According to isotropic Eliashberg theory in PBEsol, hexagonal HfPb₂ (space group #180) has a superconducting temperature by isotropic Eliashberg theory of 0.4 K.
According to isotropic Eliashberg theory in PBEsol, orthorhombic YRhSn₂ (space group #63) has a superconducting temperature by isotropic Eliashberg theory of 0.7 K.
At the isotropic Eliashberg theory in PBEsol level, rhombohedral Na₄HgTlSb (space group #160) shows a superconducting temperature by isotropic Eliashberg theory of 0.8 K.
At the isotropic Eliashberg theory in r2SCAN level, BaAu2Si2 (space group I4/mmm) shows a superconducting temperature by isotropic Eliashberg theory of 1.9 K.
According to isotropic Eliashberg theory in PBEsol, cubic IrPtP (space group #216) has a superconducting temperature by isotropic Eliashberg theory of 5.2 K.
At the isotropic Eliashberg theory in PBEsol level, Pd6SiAs2 (space group P-62m) shows a superconducting temperature by isotropic Eliashberg theory of 0.5 K.
According to isotropic Eliashberg theory in r2SCAN, MoSi2-type Zr₂Pd has a superconducting temperature by isotropic Eliashberg theory of 0.3 K.
At the isotropic Eliashberg theory in PBEsol level, cubic ZrRuBi (space group #216) shows a superconducting temperature by isotropic Eliashberg theory of 4.9 K.
At the isotropic Eliashberg theory in PBEsol level, hexagonal SrRh₆As₄ (space group #187) shows a superconducting temperature by isotropic Eliashberg theory of 0.3 K.
According to isotropic Eliashberg theory in PBEsol, NaAcRh4 (space group F-43m) has a superconducting temperature by isotropic Eliashberg theory of 19.7 K.
According to isotropic Eliashberg theory in PBEsol, rhombohedral ZrTaC₂ (space group #166) has a superconducting temperature by isotropic Eliashberg theory of 2.5 K.
According to isotropic Eliashberg theory in PBEsol, tetragonal SrIr₂SiP (space group #107) has a superconducting temperature by isotropic Eliashberg theory of 0.0 K.
According to isotropic Eliashberg theory in PBEsol, tetragonal ScTiN₂ (space group #141) has a superconducting temperature by isotropic Eliashberg theory of 3.3 K.
According to isotropic Eliashberg theory in PBEsol, PtThSe (space group P4/nmm) has a superconducting temperature by isotropic Eliashberg theory of 0.0 K.
At the isotropic Eliashberg theory in PBEsol level, cubic LuTaW₄ (space group #216) shows a superconducting temperature by isotropic Eliashberg theory of 0.0 K.
According to isotropic Eliashberg theory in r2SCAN, hexagonal SrRh₃B₂ (space group #191) has a superconducting temperature by isotropic Eliashberg theory of 0.0 K.